Simulation summary

| Compound | Case | Theory | Remark | Total electron-impact ionization cross section at 100 eV [Å²] | Total electron-impact ionization cross section at 200 eV [Å²] | Total electron-impact ionization cross section at 500 eV [Å²] | Total electron-impact ionization cross section at 1000 eV [Å²] |
|---|---|---|---|---|---|---|---|
| gaseous ZrCl3(OSiMe3) | name: trichloro(trimethylsiloxo)zirconium | binary-encounter-Bethe (BEB) theory on G0W0 levels//ωB97X-D3(BJ) | not checked against measurements | 27.3 | 21.3 | 12.4 | 7.46 |
| gaseous InF2Br | name: bromodifluoroindium | binary-encounter-Bethe (BEB) theory on G0W0 levels//ωB97X-D3(BJ) | not checked against measurements | 9.81 | 8.48 | 5.41 | 3.40 |